Calculated properties

[PBEsol] SrSnSSe [Pmm2]: shear modulus (Hill average) = 21.86 GPa, Young's modulus (Hill average) = 56.19 GPa, Poisson's ratio (Hill average) = 0.285, longitudinal speed of sound in a polycrystal = 3.878 km/s, transverse speed of sound in a polycrystal = 2.126 km/s
[PBEsol] SrCa2NP [P4/mmm]: volume = 21.9 Å³ per atom
[PBEsol] CoSn4 [Ccce]: lattice constant a = 6.181 Å, lattice constant b = 11.45 Å, lattice constant c = 6.109 Å, density = 8.201 g/cm³, mean distance to the nearest neighbour = 2.654 Å
[PBEsol] Cs2NaLiS2 [P-4m2]: hole mass (harmonic mean over directions) = 1.195 m_e, shear modulus (Hill average) = 12.41 GPa, Young's modulus (Hill average) = 31.69 GPa, elastic constant C11 = 41.64 GPa, elastic constant C12 = 13.84 GPa
[PBEsol] Mg3Y2Mn [P4/mmm] (remark: without LO-TO splitting): highest zone-center phonon = 259 cm⁻¹
[r²SCAN] Ga2AlP2As [Imm2]: volume = 21.1 Å³ per atom
[PBEsol] Hf4N4SO [Cmmm]: elastic Debye temperature = 281.6 K
[LAK] ScZrN2 [R-3m] (remark: doubtful: it includes the strain energy of another functional's geometry): formation energy = -1.99 eV per atom
[LDA] wurtzite magnesium telluride: calculated band gap = 2.49 eV; vs observed: band gap = 3.49 eV (β, wurtzite, direct)
[r²SCAN] Fe2RuGa3 [P4/mmm] (remark: doubtful: it relaxed to a cell whose proportions differ from the given one's by over 8%): formation energy = -0.09 eV per atom
[r2SCAN-L] TiNbGa2 [P4/mmm]: density of states within about 0.2 eV of the Fermi level = 0.481 states/eV per atom, mean Fermi velocity = 5.124 10⁵ m/s
[PBEsol] BaPtInSn2 [Imm2], (001) in-plane biaxial strain of +1.6% (remark: without LO-TO splitting): highest zone-center phonon = 176 cm⁻¹
[PET-OMat-S (machine-learned potential)] L12 Pt3Ag [Pm-3m], uniaxial strain ∥ [110]: -1%: energy relative to the unstrained cell = 0.872 meV/atom, uniaxial stress, positive in tension = -1.789 GPa
[PET-MAD-S 1.6 (machine-learned potential)] AgSnSb2 [Cmmm]: formation energy = 0.15 eV per atom
[HSE06+D3(BJ)] InGa3TeSeS2 [Cm]: hole mass (harmonic mean over directions) = 0.294 m_e, shear modulus (Hill average) = 20.08 GPa, Young's modulus (Hill average) = 50.31 GPa, highest zone-centre vibration of the computed cell = 343.1 cm⁻¹, energy of mixing from Ga4TeSeS2 and In4TeSeS2 in the Cm structure = 19.35 meV/atom, Poisson's ratio (Hill average) = 0.252
[PBEsol] BaCo2Sb2 [I4/mmm], constrained to the BaRh2Sb2 lattice: magnetic moment = 0.22 μB per atom
[r²SCAN] HfHgSe2 [R-3m], constrained to the HfHgS2 lattice: mean distance to the nearest neighbour = 2.807 Å, mean distance from the Se site to its 3 nearest neighbours = 2.634 Å
[r²SCAN] NiPt3Al8 [Pm-3m] (remark: doubtful): density of states within about 0.4 eV of the Fermi level = 0.340 states/eV per atom
[PBEsol] ordered AlP0.75As0.25 [I-42m], uniaxial strain ∥ [001]: -1.2%: energy relative to the unstrained cell = 0.758 meV/atom, uniaxial stress, positive in tension = -0.923 GPa
[r²SCAN] AgAlCl3Br [P1], constrained to the AgGaCl3Br lattice: lowest optical phonon at the zone centre (negative if imaginary) = 26.61 cm⁻¹, mean electronic relative permittivity = 2.719, long-wavelength refractive index (mean over directions) = 1.649
[PET-MAD-S 1.6 (machine-learned potential)] Cd3S2Se [Imm2] (remark: without LO-TO splitting): highest zone-center phonon = 283 cm⁻¹
[PBEsol] MgCd2Zn3O6 [P3m1] (remark: doubtful: the gap is so narrow that the bands may be crossed or inverted): calculated smallest direct gap = 0.086 eV
[CHGNet 0.3.0+D3(BJ) (machine-learned potential)] BaTiWO6 [P312]: elastic constant C44 = 21.01 GPa, Poisson's ratio (Hill average) = 0.357, longitudinal speed of sound in a polycrystal = 4.322 km/s, transverse speed of sound in a polycrystal = 2.038 km/s, elastic Debye temperature = 276.6 K
[LDA] MoCo [P4/mmm], (001) in-plane biaxial strain of -2%: density of states within about 0.2 eV of the Fermi level = 0.596 states/eV per atom, mean Fermi velocity = 5.851 10⁵ m/s, energy relative to the unstrained cell = 16.04 meV/atom, mean in-plane stress, positive in tension = -10.99 GPa
[PBEsol] Ga5Al2P4As3 [R3m]: bulk modulus = 78 GPa
[r²SCAN] Mg2CdO3 [Immm]: volume = 10.7 Å³ per atom
[PBEsol] CaRhZn2 [R3m]: bulk modulus = 63 GPa
[PBEsol] Ti4AuAg [P4/mmm]: bulk modulus = 136 GPa
[SevenNet-l3i5 (machine-learned potential)] ScTiAu2 [Pmma]: bulk modulus = 114 GPa
[PBEsol+D3(BJ)] Cu2Ga2SeTe3 [C2] (remark: doubtful: the gap is so narrow that the bands may be inverted): electron effective mass = 0.03 electron masses
[AM05] MnGaGe [P4/nmm], -2.4% strain along the [100] axis, no transverse cell relaxation: density of states within about 0.2 eV of the Fermi level = 0.656 states/eV per atom, spin polarisation near the Fermi level = -57.79 %, largest spin moment on one atom = 1.710 μB, uniaxial stress, positive in tension = -4.862 GPa; vs observed: unstrained MnGaGe (Cu2Sb type, P4/nmm): ordered moment = 1.66 μB (for Mn, M(I) site)
[PBEsol] ε1-Cu3Ge [Pmmn], -1.5% uniaxial strain along [001]: volume = 12.2 Å³ per atom